DFT results

PBEsol run on clinopyroxene CoGeO3, Al incorporated on the Ge sublattice, 1 in 8 (remark: doubtful: the cell isn't fully relaxed) finished: ΔE_sub = -3.4 eV
r²SCAN+rVV10 run on InNb2 [I4/mmm, tetragonal], vanadium incorporated on the Nb sublattice, 1 in 18 finished: ΔE_sub = 0.3 eV
PBEsol+D3 run on pyrite-type MgSe2, I incorporated on the Se sublattice, 1 in 16 (remark: doubtful: it includes the strain energy of another functional's geometry) finished: ΔE_sub = 0.6 eV
r²SCAN+rVV10 run on Nb2Cr3Co [R-3m], Cu substituting for Co, 1 in 4 (remark: doubtful: a missing or small moment may come from starting with too little spin, or none) finished: ΔE_sub = 0.2 eV
HSE06 run on LiPSr [P-6m2, hexagonal], Bi incorporated on the Sr sublattice, 1 in 8 finished: ΔE_sub = 2.8 eV
PET-OMat-S (machine-learned potential) run on CuIn3P2S2 [P-4m2], Bi substituting for S, 1 in 8 finished: ΔE_sub = 1.9 eV
vdW-DF-cx run on SeTa2 [P4/nmm, tetragonal], Zr incorporated on the Ta sublattice (14-fold site), 1 in 16 (remark: doubtful: it includes the strain energy of another functional's geometry) finished: ΔE_sub = 0.1 eV
r2SCAN run on La2Pd2Pb [P4/mbm], Au substituting for Pd, 1 in 12 finished: ΔE_sub = 0.0 eV
PBEsol run on Hf6MnSn2 [P-62m, hexagonal], Bi incorporated on the Sn sublattice, 1 in 6 (remark: doubtful) finished: ΔE_sub = 0.6 eV
LDA run on Rb2KAu3Bi2 [R-3m], Te substituting for Bi, 1 in 8 (remark: doubtful) finished: ΔE_sub = -0.4 eV
HSE06 run on Al9Ca2La [R-3m, rhombohedral], Mg incorporated on the Ca sublattice, 1 in 8 finished: ΔE_sub = 1.0 eV
WC run on Ga2In2P3Sb [P3m1, trigonal], Ge incorporated on the P sublattice (site 1 of 3), 1 in 12 (remark: doubtful: it includes the strain energy of another functional's geometry) finished: ΔE_sub = 1.0 eV
r2SCAN run on Cu2V3 [I4/mmm, tetragonal], Ni incorporated on the Cu sublattice, 1 in 10 finished: ΔE_sub = -0.4 eV
r2SCAN run on Cu4GaY5 [P4/mmm, tetragonal], Ge incorporated on the Ga sublattice, 1 in 4 finished: ΔE_sub = -0.2 eV
r²SCAN+SOC run on B20 NiSi, Bi incorporated on the Si sublattice, 1 in 16 finished: ΔE_sub = 3.4 eV
PET-MAD-S 1.6 (machine-learned potential) run on CHf3N3Zr3 [P1, triclinic], Sn incorporated on the Zr sublattice (next to 2 C and 4 N), 1 in 9 finished: ΔE_sub = 5.5 eV
MS-PBEl run on pyrite-type PdN2 [Pa-3], As substituting for N, 1 in 32 (remark: doubtful: it includes the strain energy of another functional's geometry) finished: ΔE_sub = 0.2 eV
SG4 run on Ge3SnTe4 [R3m, rhombohedral], Hg incorporated on the Ge sublattice, 1 in 12 (remark: doubtful: it includes the strain energy of another functional's geometry) finished: ΔE_sub = 0.2 eV
r2SCAN run on MgPt2SrZn [I-4m2, tetragonal], Ca incorporated on the Sr sublattice, 1 in 5 finished: ΔE_sub = 0.0 eV
r2SCAN run on AsLa2Pt3 [Fmmm, orthorhombic], Bi incorporated on the As sublattice, 1 in 6 finished: ΔE_sub = 1.6 eV
r2SCAN run on Cd6CuInO8 [P-42m, tetragonal], Ga incorporated on the Cd sublattice (site 3 of 3), 1 in 12 finished: ΔE_sub = -2.1 eV
r2SCAN run on AsIn2P [P3m1, trigonal], Si incorporated on the P sublattice (site 3 of 4), 1 in 12 finished: ΔE_sub = 1.8 eV
MACE-MPA-0+D3(BJ) (machine-learned potential) run on Cl2I2Zr [P2/c, monoclinic], Se incorporated on the Cl sublattice, 1 in 12 finished: ΔE_sub = 1.8 eV
HSE06 run on YCuAl [P31m], In substituting for Al, 1 in 9 finished: ΔE_sub = 0.0 eV